HSEsol+SOC run on In4Se3S, Ga substituting for In (site 1 of 4) in a sheet, 12.5% Ga finished: ionization energy = 6.51 eV
rSCAN run on tetragonal YAgSe2 (P-421m, tetragonal), (0 0 1) face, film thickness 8.6 Å finished: ionization energy = 5.77 eV
rVV10 run on monoclinic Ge4SSe3 (P21/m, monoclinic), ultrathin sheet, 1-layer finished: ionization energy = 4.82 eV
r²SCAN run on Cu2HfSSe2 (C2/m), (001) surface, 13.3 Å film finished: ionization energy = 4.57 eV
HISS run on orthorhombic lithium sulfide (Li2S) (Pnma, orthorhombic), (0 1 0) face, film thickness 5.6 Å finished: ionization energy = 6.19 eV
r2SCAN+D3(BJ)-ATM run on trigonal CdZn2Se3 (P31m, trigonal), (10-10) face, film thickness 12.2 Å finished: ionization energy = 5.93 eV
HISS run on tetragonal europium hydride bromide (EuHBr) (P4/nmm, tetragonal), (1 0 0) face, film thickness 8.1 Å finished: ionization energy = 4.55 eV
GGA-PBEsol run on rhombohedral CdInPSe (R3m, rhombohedral), (11-20) face, film thickness 6.3 Å finished: ionization energy = 5.44 eV